DFT results

[r2SCAN+rVV10 shifted to the HSE06 gap] Al2SiTe6 in C2/c: calculated offset of the absorption onset above the band gap = 0.15 eV, energy at which direct absorption first reaches 10 per micrometre = 2.34 eV, direct contribution to the absorption coefficient at 589 nm = 3.0 per μm, limiting efficiency of a 0.5-micrometre-thick solar cell based on the direct absorption spectrum = 19.9 %
[r2SCAN+U] monoclinic Ni2Ge3O8 in C2/m: effective hole mass parallel to b = 1.4 mₑ, effective hole mass along a direction tilted 22° from the normal to the b–c plane = 41 mₑ
[HSE06] tetragonal ZnBeSe2 in I-42d: calculated direct band gap = 3.61 eV, calculated electronic band gap Eg with SOC included = 3.46 eV, calculated minimum direct band gap with spin-orbit coupling = 3.46 eV
[r2SCAN] Ti4NbAl3 in P4/mmm: bulk modulus = 128 GPa
[r2SCAN+rVV10 shifted to the HSE06 gap] (H3O)HSO4 in P212121: static refractive index n(0) = 1.55, high-frequency dielectric constant ε∞ = 2.41, refractive index at 589 nm = 1.56, birefringence in the long-wavelength limit = 0.053, birefringence Δn at 589 nm = 0.054, Abbe coefficient = 92
[r2SCAN] tetragonal SrCaIr2N2 in P-4m2: mean atoms-in-molecules (AIM) charge on Sr = 1.47 e, mean atoms-in-molecules (AIM) charge on Ca = 1.48 e, mean atoms-in-molecules (AIM) charge on Ir = -0.15 e, mean atoms-in-molecules (AIM) charge on N = -1.32 e
[r2SCAN] tetragonal Ti2VNi in P4/mmm: largest sphere-integrated spin magnetisation = 1.54 Bohr magnetons
[r2SCAN] monoclinic K2BaPbF8 in P2/m: minimum lead–fluorine bond distance d_min = 2.09 Å, minimum barium–fluorine bond distance d_min = 2.57 Å, minimum potassium–fluorine bond distance d_min = 2.60 Å